compound & case & theory & remark & initial-state Zn 1s core-level binding energy shift relative to the Zn average in the defect-free film [eV] & Zn 1s binding energy shift without final-state effects, relative to the same atom in the absence of the defect [eV] \\
\hline
a-In–Ga–Zn–O with cation ratio In:Ga:Zn = 1:1:4 & Zn atom (bonded to 4 O; 3.63 Å from the defect) at an O vacancy holding one H (charge +1; as H on metal; the missing O was bonded to 1 In and 3 Zn; nearest metals Zn at 1.8 Å, Zn at 1.8 Å, Zn at 2.0 Å, In at 2.4 Å and Ga at 3.6 Å) & DFT-r2SCAN & not checked against measurements; a learned potential made the glass; without the cell's charged background, about 0.2 eV higher per unit of positive charge; with the core hole its sign may differ & 0.39 & 0.00 \\
a-In–Ga–Zn–O with cation ratio In:Ga:Zn = 2:1:3 & Zn atom (bonded to 5 O; 2.54 Å from the defect) at interstitial H (charge -1; as a hydroxyl; nearest metals Zn at 2.3 Å, Zn at 2.4 Å, Zn at 2.5 Å, Zn at 2.6 Å and In at 2.8 Å) & DFT-r2SCAN & not checked against measurements; a learned potential made the glass; metals trap two of the electrons, and in HSE06 such forms are almost never as stable as charge +1; includes a lasting rearrangement of the glass; without the cell's charged background, about 0.2 eV higher per unit of positive charge; with the core hole its sign may differ & 0.69 & 0.29 \\
amorphous In-Zn oxide (In:Zn = 1:2) & Zn atom (bonded to 4 O; 3.56 Å from the defect) at an O vacancy (charge +2; the missing O was bonded to 1 In and 3 Zn; nearest metals Zn at 2.3 Å, In at 2.4 Å, Zn at 2.8 Å, Zn at 2.9 Å and Zn at 3.0 Å) & DFT-r2SCAN & not checked against measurements; a learned potential made the glass; without the cell's charged background, about 0.2 eV higher per unit of positive charge; with the core hole its sign may differ & 0.10 & 0.35 \\
amorphous gallium zinc oxide with an atomic Ga:Zn ratio of 2:1 & Zn atom (bonded to 4 O; 2.63 Å from the defect) at interstitial H (charge -1; as H on metal; nearest metals Ga at 1.6 Å, Ga at 2.5 Å, Zn at 2.6 Å, Ga at 2.9 Å and Ga at 3.1 Å) & DFT-r2SCAN & not checked against measurements; a learned potential made the glass; usually not the lowest form at this charge; without the cell's charged background, about 0.2 eV higher per unit of positive charge; with the core hole its sign may differ & -0.12 & -0.04 \\